DFT results

compound & case & method & remark & log10 of the reaction probability per collision from the gas (300 °C, if the layer doesn't block it) \\
\hline
reaction CH4* → CH3* + H* on Si-terminated tetragonal MoSi2(112) precovered with 6.5 CH3 per nm² & periodic surface cell of 1.24 square nanometres & harmonic transition-state theory on optB88-vdW//rev-vdW-DF2 & the same calculation in rev-vdW-DF2 missed its lab check on clean surfaces' barriers; the layer has a lower arrangement that the search missed; the surface itself rearranges; may include a further rebuilding of the surface & -18.7 \\